DFT results

Compound  Symmetry  System  Method  Near-Fermi-level density of states (DOS, window half-width ≈ 0.4 eV) [states/eV per atom]
orthorhombic NbSn5  Pmma  neutral Sn vacancy defect (8-fold site), 24-atom simulation cell  HSE06  0.401
TiPdNiAl  F-43m  -  PBEsol+SOC  0.782